Computed values

zinc-blende hafnium carbide (#216), under an applied pressure of 8 GPa by HSE06@PBE -> computed energy gap 0.76 eV
AuInCr$_{4}$Se$_{8}$ (#216) by DFT-PBEsol -> highest spin magnetic moment among all atomic sites 2.759 Bohr magnetons